Calculated properties

AlSb/Al0.375Ga0.625Sb on Al0.5625Ga0.4375Sb(001)
functional: HSE06 + SOC
electron barrier from the first layer into the second: -0.191 eV
hole barrier from the first layer into the second: -0.291 eV
computed first layer's gap: 1.50 eV
computed second layer's gap: 1.02 eV

Al0.125In0.875As/zinc telluride heterojunction (substrate: ZnTe(110))
functional: HSE06 + SOC
remark: this method failed a lab check: barrier for electrons
electron barrier from the first layer into the second: 1.44 eV

aluminum arsenide/In0.4375Al0.3125Ga0.25P heterojunction (substrate: GaAs(001))
functional: HSE06 + SOC
electron barrier from the first layer into the second: 0.0686 eV
hole barrier from the first layer into the second: 0.107 eV
computed first layer's gap: 1.97 eV
computed second layer's gap: 2.15 eV

Al0.875In0.125As/aluminum arsenide heterojunction (substrate: In0.0625Ga0.9375As(001))
functional: HSE06 + SOC
electron barrier from the first layer into the second: -0.0572 eV
hole barrier from the first layer into the second: 0.121 eV
computed first layer's gap: 1.91 eV
computed second layer's gap: 1.97 eV

GaSb/AlSb on GaAs0.3125Sb0.6875(001)
functional: HSE06 + SOC
electron barrier from the first layer into the second: 0.0596 eV
hole barrier from the first layer into the second: 0.458 eV
computed first layer's gap: 0.701 eV
computed second layer's gap: 1.22 eV
lab value: the interface of GaSb with AlSb: conduction band offset 0.51 eV (in size, (100) face, AlSb on GaSb(100), photoemission), valence band offset 0.4 eV (in size)

GaSb/In0.125Ga0.875Sb on GaSb(110)
functional: HSE06 + SOC
electron barrier from the first layer into the second: -0.0629 eV
hole barrier from the first layer into the second: -0.0602 eV
computed first layer's gap: 0.593 eV
computed second layer's gap: 0.470 eV

Ga0.9375In0.0625As/Al0.4375Ga0.5625As0.75Sb0.25 heterojunction (substrate: GaAs(001))
functional: HSE06 + SOC
electron barrier from the first layer into the second: 0.408 eV
hole barrier from the first layer into the second: -0.146 eV
computed first layer's gap: 1.19 eV
computed second layer's gap: 1.45 eV

β-Ga1.75In0.25O3/β-Al0.75In0.5Ga0.75O3 heterojunction (substrate: β-Al0.75In0.5Ga0.75O3(−201))
functional: a dielectric-dependent hybrid + SOC
electron barrier from the first layer into the second: 0.320 eV
computed first layer's gap: 4.75 eV
computed second layer's gap: 4.96 eV

GaSb/AlAs0.125Sb0.875 on GaSb(001)
functional: HSE06 + SOC
electron barrier from the first layer into the second: 0.406 eV
hole barrier from the first layer into the second: 0.513 eV
computed first layer's gap: 0.589 eV
computed second layer's gap: 1.51 eV

indium phosphide/Al0.4375In0.5625As heterojunction (substrate: InP(001))
functional: HSE06 + SOC
electron barrier from the first layer into the second: 0.140 eV
hole barrier from the first layer into the second: -0.231 eV
computed first layer's gap: 1.38 eV
computed second layer's gap: 1.29 eV

silicon/Ge0.71875Si0.28125 heterojunction (substrate: Si(110))
functional: HSE06 + SOC
electron barrier from the first layer into the second: 0.122 eV
hole barrier from the first layer into the second: -0.776 eV
computed first layer's gap: 1.12 eV
computed second layer's gap: 0.469 eV

β-Ga0.75Al1.25O3/β-AlGa0.5In0.5O3 heterojunction (substrate: β-Al0.75Ga1.25O3(010))
functional: a dielectric-dependent hybrid + SOC
electron barrier from the first layer into the second: -1.43 eV
computed first layer's gap: 6.59 eV
computed second layer's gap: 5.19 eV

In0.1875Al0.125Ga0.6875As0.625P0.375/gallium arsenide heterojunction (substrate: GaAs(001))
functional: HSE06 + SOC
electron barrier from the first layer into the second: -0.135 eV
hole barrier from the first layer into the second: -0.206 eV
computed first layer's gap: 1.64 eV
computed second layer's gap: 1.30 eV

Cd0.5Hg0.5Te/Hg0.5Zn0.25Mg0.25Te heterojunction (substrate: CdTe(001))
functional: HSE06 + SOC
electron barrier from the first layer into the second: 0.267 eV
hole barrier from the first layer into the second: 0.108 eV
computed first layer's gap: 0.425 eV
computed second layer's gap: 0.800 eV

Ca0.5Sr0.5TiO3/KSb0.75Ta0.25O3 heterojunction (substrate: KTa0.5Sb0.5O3(001))
functional: a dielectric-dependent hybrid + SOC
remark: this method failed a lab check: barrier for electrons
electron barrier from the first layer into the second: -1.34 eV

Si0.59375Ge0.40625/Si0.9375Sn0.0625 on Si0.9375Sn0.0625(001)
functional: HSE06 + SOC
electron barrier from the first layer into the second: -0.200 eV
hole barrier from the first layer into the second: 0.175 eV
computed first layer's gap: 0.984 eV
computed second layer's gap: 0.959 eV

InP0.375As0.625/indium phosphide heterojunction (substrate: InAs0.25P0.75(001))
functional: HSE06 + SOC
electron barrier from the first layer into the second: 0.289 eV
hole barrier from the first layer into the second: 0.318 eV
computed first layer's gap: 0.688 eV
computed second layer's gap: 1.30 eV

In0.625Al0.375As/GaSb on GaSb(001)
functional: HSE06 + SOC
electron barrier from the first layer into the second: 0.419 eV
hole barrier from the first layer into the second: -0.628 eV
computed first layer's gap: 0.798 eV
computed second layer's gap: 0.589 eV

Ga0.4375In0.5625As/In0.75Al0.25As0.6875P0.3125 heterojunction (substrate: InP(001))
functional: HSE06 + SOC
electron barrier from the first layer into the second: 0.341 eV
hole barrier from the first layer into the second: 0.228 eV
computed first layer's gap: 0.601 eV
computed second layer's gap: 1.17 eV

Zn0.875Mg0.125O/Zn0.8125Cd0.1875O heterojunction (substrate: Zn0.8125Cd0.1875O(10−10))
functional: HSE06 + SOC
electron barrier from the first layer into the second: -0.521 eV
computed first layer's gap: 2.60 eV
computed second layer's gap: 1.95 eV

In0.125Al0.875As0.6875P0.3125/In0.125Al0.875P on GaAs(001)
functional: HSE06 + SOC
electron barrier from the first layer into the second: -0.297 eV
hole barrier from the first layer into the second: 0.258 eV
computed first layer's gap: 1.99 eV
computed second layer's gap: 1.95 eV

In0.75Al0.25As0.3125P0.125Sb0.5625/Zn0.3125Mg0.6875Te on MgSe0.1875Te0.8125(110)
functional: HSE06 + SOC
remark: this method failed a lab check: barrier for electrons
electron barrier from the first layer into the second: 1.27 eV

CdSe/ZnTe on ZnTe(001)
functional: HSE06 + SOC
electron barrier from the first layer into the second: 1.38 eV
hole barrier from the first layer into the second: -0.768 eV
computed first layer's gap: 1.38 eV
computed second layer's gap: 1.99 eV
lab value: the interface of CdSe with ZnTe (zincblende): valence band offset 0.64 eV (ZnTe's edge is the higher); the interface of ZnTe with CdSe (zincblende): conduction band offset 1.22 eV (in size, film, type II alignment, x-ray photoelectron spectroscopy)

gallium nitride/Ga0.8125In0.1875N heterojunction (substrate: GaN(10−10))
functional: HSE06 + SOC
electron barrier from the first layer into the second: -0.484 eV
computed first layer's gap: 3.22 eV